Sn₂GaMg₈ (space group C2/m), Mössbauer hyperfine parameters of 119Sn | r²SCAN | Sn Mössbauer shift δ (w.r.t. CaSnO₃ or SnO₂): 2.00 mm/s | Sn Mössbauer ΔEQ: -0.25 mm/s | EFG tensor eigenvalue Vzz for Sn: 2.94 ×10²¹ V/m² | Sn quadrupolar asymmetry parameter ηQ: 0.41
SnAlGa₁₄ (space group P4/mmm) | r²SCAN | calculated bandgap: 0.00 eV
Zr₂Sc (space group C2/c) | r²SCAN | Bader volume averaged over Sc sites: 14.3 Å^3 | Bader volume averaged over Zr sites: 28.4 Å^3
AlPtPdY (space group P6₃mc) | r²SCAN | EFG tensor eigenvalue Vzz for Al: 3.23 ×10²¹ V/m² | Al quadrupolar asymmetry parameter ηQ: 0.00 | Al quadrupolar coupling magnitude: 11.4 MHz | position of the highest-frequency peak in the aluminum NQR spectrum: 3.43 MHz
Ca3ScHf2P6 (space group C2/m) | r²SCAN | mean net atomic charge of Ca from Bader analysis: 1.42 e | mean net atomic charge of Sc from Bader analysis: 1.72 e | mean net atomic charge of Hf from Bader analysis: 1.97 e | mean net atomic charge of P from Bader analysis: -1.66 e
Zn₄Cu₅Ca₂ (space group Fmmm) | r²SCAN | interband contribution to ε2 at 0.5 eV: 103 | interband contribution to ε2 at 0.75 eV: 67 | interband contribution to ε2 at 1 eV: 38 | interband contribution to ε2 at 1.25 eV: 21 | interband contribution to ε2 at 1.5 eV: 15 | interband contribution to ε2 at 2 eV: 10
Ga₂Ag₃La (space group Cmmm) | r²SCAN | heat of formation: -0.33 eV atom⁻¹
LaBi2O4At (space group P4/mmm) | r²SCAN | effective mass of electrons: 0.18 m_e
AgPd2Te2 (space group C2/m) | r²SCAN | interband contribution to ε2 at 0.5 eV: 43 | interband contribution to ε2 at 0.75 eV: 45 | interband contribution to ε2 at 1 eV: 29 | interband contribution to ε2 at 1.25 eV: 22 | interband contribution to ε2 at 1.5 eV: 12 | interband contribution to ε2 at 2 eV: 5.9
AlAg₃Mg₄ (space group P4/mmm) | r²SCAN | interband contribution to ε2 at 0.5 eV: 72 | interband contribution to ε2 at 0.75 eV: 35 | interband contribution to ε2 at 1 eV: 26 | interband contribution to ε2 at 1.25 eV: 39 | interband contribution to ε2 at 1.5 eV: 38 | interband contribution to ε2 at 2 eV: 17
C₂₂H₁₀F₆ (space group P2₁/c) | r2SCAN+rVV10 | electron effective mass at 2° from the normal to the ab plane: 8.4 m_e | effective electron mass at 2° to the a direction: 24 m_e | electron m* (∥ b): 43 m_e
Ba2MgIn2Sb4 (space group C2/m) | r2SCAN+rVV10 | Fermi-level DOS projected onto Ba 5d orbitals (per eV per Ba atom): 0.17 | Fermi-level DOS projected onto In 5s orbitals (per eV per In atom): 0.13 | Fermi-level DOS projected onto In 5p orbitals (per eV per In atom): 0.18 | Fermi-level DOS projected onto Sb 5s orbitals (per eV per Sb atom): 0.023 | Fermi-level DOS projected onto Sb 5p orbitals (per eV per Sb atom): 0.18
Ga₁₂InY₄ (space group Im3̄m) | r²SCAN | heat of formation: -0.51 eV atom⁻¹
PtSr (space group P6₃/mmc) | r²SCAN | perceptual lightness L*: 60 | colour parameter a*: 8 | CIE b*: -9 | chroma C*: 12
NaGeTaO₅ (space group C2/c) | r²SCAN | effective mass of holes at 14° to the ab-plane normal: 3.1 m_e | hole eff. mass (14° from a): 8.0 m_e | b-axis hole effective mass: 8.3 m_e
IrCaNaH₆ (space group F4̄3m) | r2SCAN shifted to the HSE06 gap | long-wavelength limit of the optical refractive index n∞: 1.94 | electronic contribution to the dielectric constant: 3.77 | 589 nm refractive index: 1.98 | Abbe value: 32 | photon energy at which the direct absorption coefficient reaches 1 μm⁻¹: 5.31 eV | calculated absorption edge offset above Eg: 0.49 eV
In₄PdMg (space group Cmcm) | r²SCAN | Pd–In nearest-neighbor distance: 2.78 angstrom | Mg–Pd nearest-neighbor distance: 2.82 angstrom | In–In nearest-neighbor distance: 2.89 angstrom
calcium magnesium silicide (space group F4̄3m) | r²SCAN | heat of formation: -0.41 eV atom⁻¹
CeCaLi₂S₄ (space group P2/m) | r²SCAN | heat of formation: -1.92 eV atom⁻¹
C₁₆H₁₆N₂O₃ (space group P1̄) | HSE06 | calculated bandgap: 3.38 eV
TiBiS₂ (space group P2/c) | r²SCAN | Re(ε) at 633 nm: -0.39 | imaginary part of the relative permittivity at 633 nm: 9.6
In₃Tl₂At₅ (space group C2/m) | r2SCAN+rVV10 | E above hull: 38 meV/atom | D_calc: 6.96 g/cm³ | ΔHf (incl. SOC): -0.325 eV atom⁻¹
Ca₅Ge₂Bi (space group I4/mcm) | r²SCAN | electron population outside the atomic regions per formula unit: 0.34
UCrC2 (space group Pnma) | r²SCAN | ρλ figure of merit along the worst transport axis: 59.8 ×10⁻¹⁶ Ω m²